First-principles data

crystal & space group & method & remark & magnetization M [Bohr magnetons per atom] \\
\hline
CaCoO3 & Cmcm & r²SCAN & the magnetic order is undecided & 0.20 \\